formula & space group & system & functional & remark & electron effective mass m* [m_0] \\
\hline
As3 Rh4 Sb1 Zr4 & P-43m, no. 215 & - & DFT (PBEsol) & - & 0.32 \\
Ga2 Ge1 In2 O8 & C2/m, no. 12 & (001) biaxial strain, ε = -3% & PBEsol+D3 & - & 0.24 \\
Ga5 La3 O14 Sn1 & P321, no. 150 & - & DFT (PBEsol) & - & 0.40 \\
Li1 Na1 Te2 Zn1 & P3m1, no. 156 & (0001) biaxial strain, ε = -1.5% & DFT (PBEsol) & - & 0.12 \\
Br2 Ca1 Cl1 Cs1 & Cmcm, no. 63 & - & DFT (PBEsol) & - & 0.69 \\
Au1 K3 O2 Te1 Tl2 & P-4m2, no. 115 & - & DFT-LDA & - & 0.67 \\
As2 C2 F12 N2 Te4 & P21/c, no. 14 & pressure: 1 GPa & DFT-LDA & - & 1.68 \\
Fe3 Hf1 Sb2 Ti1 & R3m, no. 160 & - & DFT (PBEsol) & doubtful & 2.44 \\